DFT results

- Pt(MeCp)Me3 adsorbed on β-Si3N4(0001) with 6.0 NH2 and 6.0 NH per nm², coverage 0.67 per nm², intact: HSE06-D3//r2SCAN+rVV10 (remark: not checked against measurements) electronic adsorption energy ΔE_ads, exothermic negative -0.70 eV
- the reaction CH3CHCHC* → CH3CCHC* + H* on Ni(111): r2SCAN+rVV10//rev-vdW-DF2 (remark: not checked against measurements) ΔE of reaction with adsorbates at infinite separation -0.07 eV